Simulation summary

| Formula | Symmetry | Case | Method | Remark | Result |
|---|---|---|---|---|---|
| amorphous In-Ga oxide (In:Ga = 1:1) | - | Ga atom (bonded to 4 O; 2.70 Å from the defect) at interstitial H (charge -1; as H on metal; nearest metals Ga at 1.7 Å, In at 2.0 Å, Ga at 2.7 Å, In at 3.3 Å and In at 3.3 Å) | r2SCAN | such values missed their lab check; a learned potential made the glass; usually not the lowest form at this charge; the sign means little, as η is near 1 | C_Q(⁷¹Ga) 22.3 MHz; quadrupolar asymmetry parameter ηQ 0.97 |
| adsorbed CF on Ir(111) | - | - | rev-vdW-DF2 | - | shortest adsorbate-to-substrate C–Ir bond distance 2.01 Å; C–F bond length in the adsorbate 1.33 Å |
| NiAl | Pm-3m, cubic | In impurity, element-rich limits at μi = μi(pure element) or where a vacancy formation energy reaches zero, other compounds neglected | RPBE on r²SCAN geometries | the same calculation in r2SCAN missed its lab check; this route is in doubt | Q (V_Ni mechanism, equilibrium, Ni-rich, from the most stable site) 5.87 eV; Ni-rich equilibrium activation enthalpy of diffusion via V_Al, with its most stable site as the zero of energy 2.35 eV; Al-rich equilibrium activation enthalpy of diffusion via V_Ni, with its most stable site as the zero of energy 2.75 eV; Q (V_Al mechanism, equilibrium, Al-rich, from the most stable site) 3.39 eV |
| hydroxylated wurtzite ZnO(10-10), with 3.0 terminal OH, 3.0 bridging OH and 3.0 H2O per nm² | - | reaction O-H* + TiCl4 → O-TiCl3* + HCl (first ligand exchange), 1.34 nm² cell | transition-state theory on ωB97M-V//r²SCAN+rVV10 | r2SCAN+rVV10 missed its lab check on barriers; a lower path may exist; other bonds change too | log10 of the rate constant in s⁻¹ from the adsorbed state at 100 °C 0.7; log10 of the rate constant in s⁻¹ from the adsorbed state at 200 °C 3.3; log10 of the rate constant in s⁻¹ from the adsorbed state at 300 °C 5.0; log10 of the rate constant in s⁻¹ from the adsorbed state at 400 °C 6.2 |